Simulation summary

intermetallic TiV4W [No. 216] / PBEsol / Poisson's ratio (Hill average): 0.401 / longitudinal speed of sound in a polycrystal: 5.546 km/s / transverse speed of sound in a polycrystal: 2.257 km/s / elastic Debye temperature: 315.7 K